[r2SCAN with HSE06 band edges] ordered Ga0.875Al0.125As (space group F-43m, cubic), beryllium-on-aluminum substitution (BeAl), ordered alloy (remark: this method missed its lab check): highest stable charge = 0.00 e, lowest stable charge = -1 e
[r2SCAN+rVV10 with HSE06 band edges] ordered AlSb0.5As0.5 (space group P-4m2, tetragonal), argon interstitial defect (Ar_i), ordered alloy (remark: the carriers may be the host's own; a charge may not be stable; a lower state may be missing; a further charge may be stable): highest stable charge = 2 e, lowest stable charge = 0.00 e
[DD-RSH-CAM] ordered Mg0.75Cd0.25Te (space group P-43m, cubic), silicon-on-magnesium substitution (SiMg), ordered alloy (remark: a further charge may be stable): highest stable charge = 2 e
[DD-RSH-CAM] ZrSiO4 (space group I41/amd, tetragonal), carbon interstitial defect (C_i) (remark: a lower state may be missing; a further charge may be stable; this method missed its lab check): highest stable charge = 4 e, lowest stable charge = -2 e
[HSE06] luzonite-type Ga0.75Al0.25As, carbon-on-arsenic substitution (CAs), ordered alloy (remark: not checked against measurements): highest stable charge = 0.00 e, lowest stable charge = -1 e
[DD-RSH-CAM] ordered Hf0.5Zr0.5O2 (space group Cmmm, orthorhombic), potassium-on-zirconium substitution (KZr) (remark: a further charge may be stable): highest stable charge = 1 e, lowest stable charge = -3 e
[HSE06] rhombohedral LaAlO3 (space group R-3c), Bi on Al's site (remark: a further charge may be stable): highest stable charge = 2 e, lowest stable charge = 0.00 e
[HSE06] inverse spinel Zn2SnO4 (space group P4122, tetragonal), nitrogen interstitial defect (N_i) (remark: a lower state may be missing; a further charge may be stable; this method missed its lab check): highest stable charge = 3 e, lowest stable charge = 0.00 e
[r2SCAN with HSE06 band edges] ordered Ga0.25Al0.75P (space group P-43m, cubic), silicon-on-gallium substitution (SiGa), ordered alloy (remark: this method missed its lab check): highest stable charge = 1 e, lowest stable charge = 0.00 e
[HSE06] ordered AlSb0.75As0.25 (space group P-43m, cubic), platinum-on-aluminum substitution (PtAl), ordered alloy: highest stable charge = 1 e
[r2SCAN+rVV10 with HSE06 band edges] ordered GeSe0.25S0.75 (space group P-1, triclinic), fluorine-on-sulfur substitution (FS), ordered alloy, Wyckoff position 2i, coordinated by 3 Ge at an average distance of 2.44 Å (remark: this method missed its lab check): highest stable charge = 1 e, lowest stable charge = -1 e
[DD-RSH-CAM] rhombohedral Sb2Te3, silver interstitial defect (Ag_i) (remark: a lower state may be missing; this method missed its lab check): highest stable charge = 1 e, lowest stable charge = 0.00 e
[r2SCAN with HSE06 band edges] InAl3As4 (space group P-43m), Sr on Al's site, an ordered alloy (remark: a further charge may be stable; this method missed its lab check): highest stable charge = 0.00 e, lowest stable charge = -1 e
[HSE06] ordered In0.5Al0.5P (space group P-4m2, tetragonal), iodine-on-phosphorus substitution (IP): highest stable charge = 2 e, lowest stable charge = 0.00 e
[DD-RSH-CAM] ordered Mg0.125Zn0.875Se (space group F-43m, cubic), rhodium-on-magnesium substitution (RhMg), ordered alloy: highest stable charge = 1 e, lowest stable charge = -1 e
[r2SCAN with HSE06 band edges] cubic SrTiO3 (space group Pm-3m), Y on Ti's site (remark: this method missed its lab check): highest stable charge = 1 e
[DD-RSH-CAM] MgZn3Se4 (space group P-43m), Rh on Mg's site, an ordered alloy (remark: a charge may not be stable): highest stable charge = 2 e
[HSE06] Ga3AlP4 (space group P-43m), interstitial Na, an ordered alloy (remark: a lower state may be missing; this method missed its lab check): highest stable charge = 1 e, lowest stable charge = 0.00 e
[DD-RSH-CAM] rhombohedral BaTiO3, arsenic-on-oxygen substitution (AsO) (remark: this method missed its lab check): highest stable charge = 7 e
[DD-RSH-CAM] MgAl2O4 spinel, vanadium-on-aluminum substitution (remark: this method missed its lab check): highest stable charge = 2 e, lowest stable charge = -1 e
[r2SCAN+rVV10 with HSE06 band edges] cubic GaSb, lead-on-gallium substitution (PbGa) (remark: this method missed its lab check): highest stable charge = 1 e, lowest stable charge = 0.00 e
[r2SCAN with HSE06 band edges] Al7BN8 (space group Cm), interstitial Li, an ordered alloy (remark: a lower state may be missing; the carriers may be the host's own; a further charge may be stable): highest stable charge = 1 e, lowest stable charge = 0.00 e
[HSE06] ordered ZnSe0.25S0.75 (space group P-43m, cubic), lead-on-zinc substitution (PbZn), ordered alloy: highest stable charge = 2 e, lowest stable charge = 0.00 e